First-principles data

At the SevenNet-0 (machine-learned potential) level, FeRhCoGa (space group F-43m) shows a formation energy of -0.33 eV per atom.
At the BEEF-vdW level, hcp Ag(10-11) (10.9 Å thick film) (remark: doubtful: it includes the strain energy of another functional's geometry) shows a surface energy of 0.78 J/m². In the lab, Ag (Fm-3m) shows a mean surface energy of 1.14 J/m² (crystal-vapor).
At the HSE06 level, Hf3Ir2RhAl3(10-10) (space group No. 189) (18.6 Å thick film) shows a computed band gap of 0.00 eV.
According to optB88-vdW, the (110) surface of BaLa2Zn3 (space group P4/mmm) (10.7 Å film) (remark: doubtful) has a density of states within about 0.2 eV of the Fermi level of 0.870 states/eV per atom.
According to r2SCAN, a neutral Pd vacancy (site 1 of 5) in MnPd14Ag (space group No. 123) (32-atom supercell) has a density of states within about 0.4 eV of the Fermi level of 1.114 states/eV per atom, a spin polarisation near the Fermi level of -17.12 %, a net spin moment of the cell of 16.67 μB and a largest spin moment on one atom of 4.309 μB.
At the HISS level, Ba2ThAg2Se5(010) (space group No. 12) (8.7 Å thick film) shows a computed band gap of 2.57 eV.
According to MS1, K incorporated on the Sr sublattice (14-fold site) in Sr3Mg2 (space group No. 127) (1 of 24 replaced) (remark: doubtful: it includes the strain energy of another functional's geometry) has a substitution energy of 0.48 eV.
At the rev-vdW-DF2+SOC level, Fe incorporated on the Ti sublattice in 1T-TiSe2 (space group No. 164) (1 of 9 replaced) shows a density of states within about 0.4 eV of the Fermi level of 0.432 states/eV per atom, a net spin moment of the cell of 1.229 μB, a largest spin moment on one atom of 1.344 μB and a largest orbital moment on one atom, in size of 0.119 μB.
According to r2SCAN+rVV10, S incorporated on the O sublattice (4-fold site) in RbScSe2O6 (space group No. 186) (1 of 24 replaced) (remark: doubtful: it includes the strain energy of another functional's geometry) has a substitution energy of 2.74 eV.
At the PET-OMat-S (machine-learned potential) level, a neutral Ta vacancy (site 1 of 5) in HfTa7C8 (space group No. 10) (32-atom supercell, referenced to the pure elements) shows a formation energy of 3.91 eV.
According to LDA, Zr2Sn (space group No. 62) (remark: doubtful: it includes the strain energy of another functional's geometry) has a formation energy of -0.54 eV per atom.
According to r2SCAN, a neutral In vacancy (site 4 of 5) in In5GaP3As3 (space group Pmm2) (24-atom cell, from the pure elements) has a formation energy of 3.90 eV.
At the r2SCAN+rVV10 level, elpasolite Cs2NaFeCl6(110) (7.3 Å thick film) shows an electron affinity of 5.00 eV.
At the PBEsol level, PdAu3 (space group No. 194) (remark: doubtful) shows a density of states within about 0.4 eV of the Fermi level of 0.380 states/eV per atom.
According to PET-OMat-S (machine-learned potential), CoRuNiGa3 (space group No. 139) has a formation energy of -0.30 eV per atom.
According to MS-B86bl, Ir2Pt(100) (space group No. 139) (9.6 Å thick film) (remark: doubtful: it includes the strain energy of another functional's geometry) has a surface energy of 2.83 J/m².
According to PET-MAD-S 1.6 (machine-learned potential), PdAsN (space group No. 198) has a shear modulus (Hill average) of 79.83 GPa, a Young's modulus (Hill average) of 202.9 GPa, a highest zone-centre vibration of the computed cell of 669.5 cm⁻¹, an energy of mixing from PdN2 and PdAs2 in the Pa-3 structure of 142.9 meV/atom, a Poisson's ratio (Hill average) of 0.271 and a longitudinal speed of sound in a polycrystal of 5.646 km/s.
According to OFR2, a neutral Al vacancy (next to 9 Al, 2 La and 1 Pd) in LaPdAl11 (space group No. 2) (26-atom supercell, referenced to the pure elements) (remark: doubtful: it includes the strain energy of another functional's geometry) has a formation energy of 0.56 eV.
At the EAM (force field) level, Pd2PtAu7Ag (space group Cm) shows a shear modulus (Hill average) of 33.17 GPa, a Young's modulus (Hill average) of 93.25 GPa, a highest zone-centre vibration of the computed cell of 153.5 cm⁻¹, an energy of mixing from Pd2Au8Ag and Pd2Pt8Ag in the C2/m structure of 46.26 meV/atom, a Poisson's ratio (Hill average) of 0.405 and a longitudinal speed of sound in a polycrystal of 3.450 km/s.
According to r2SCAN, a neutral Y-on-In antisite in YPdAuIn (space group No. 216) (32-atom supercell) has a density of states within about 0.4 eV of the Fermi level of 0.454 states/eV per atom.
According to PBEsol, a neutral La vacancy in La2Cu3ZnAl4 (space group No. 115) (30-atom supercell) has a density of states within about 0.4 eV of the Fermi level of 0.556 states/eV per atom.
At the LDA level, Cs2GeBr4ClI (space group I4mm) (remark: doubtful: it includes the strain energy of another functional's geometry) shows a formation energy of -1.40 eV per atom.
At the r2SCAN-L level, Al incorporated on the Co sublattice (site 1 of 3) in RhCo7 (space group No. 187) (1 of 21 replaced) (remark: doubtful: it includes the strain energy of another functional's geometry) shows a substitution energy of -0.83 eV.
According to SevenNet-l3i5 (machine-learned potential), Sr4CaCdP2Bi2 (space group No. 123) has a formation energy of -0.85 eV per atom.